Simulation summary

layered hexagonal (held flat) AlN with Zn on 8.33% of the cation sites and Zr on 8.33% of the cation sites, clamped to the wurtzite phase's (0001) plane at 0% biaxial strain, one quasi-random Al40Zn4Zr4N48 cell / r²SCAN+rVV10 (remark: not checked against measurements) / lattice constant a 3.165 Å / lattice constant c 4.545 Å